DFT results

A Zn atom (neighbours O at 1.94, 2.03 and 2.03 Å; H at 1.65 Å; nearest metal In at 3.06 Å; 1.65 Å from the defect) at interstitial H (charge -1; as H on metal; nearest metals Zn at 1.7 Å, Zn at 1.7 Å, In at 3.0 Å, In at 3.2 Å and Ga at 3.3 Å) in amorphous InGaZnO_x (In/Ga/Zn molar ratio 3/1/2) was studied in r2SCAN meta-GGA (remark: not checked against measurements; a learned potential made the glass; the structure isn't a minimum in HSE06; usually not the lowest form at this charge; includes a lasting rearrangement of the glass; without the cell's charged background, about 0.2 eV higher per unit of positive charge; with the core hole its sign may differ), where its initial-state Zn 1s binding-energy shift (relative to its element's mean in the defect-free film) equals 0.21 eV and its initial-state Zn 1s binding-energy shift (relative to the same atom without the defect) equals -0.10 eV.
Within r2SCAN+rVV10, a 4-layer stack of BN in Ab Ca Ab Bc stacking (bottom-up stacking notation, uppercase anions) (remark: not checked against measurements) is found to have an interlayer binding energy (per interface) of 21.25 meV/Å².